When Cd$_{3}$Ag$_{3}$Y$_{2}$ (space group R3m, no. 160) is calculated with r2SCAN meta-GGA, the wavelength (dip in reflectance) is 520 nm and the reflectance (dip in reflectance) is 39 %.
We ran r2SCAN meta-GGA on AuP$_{2}$ (space group C2/c, no. 15) and found that its wavelength (dip in reflectance) is 670 nm and its reflectance (dip in reflectance) is 32 %.